{"compound": "hydroxylated monoclinic HfO2(001), with 7.6 bridging OH per nm², after replacing 7.6 OH per nm² by Cl", "system": "reaction OH(surface) + HCl(g) → Cl(surface) + H2O(g), 1.05 nm² cell", "method": "RPBE//r2SCAN+rVV10", "remark": "not checked against measurements", "mean reaction energy (from zero up to this coverage) [eV]": 0.29, "mean reaction energy (from 5.7 per nm² up to this coverage) [eV]": 0.97}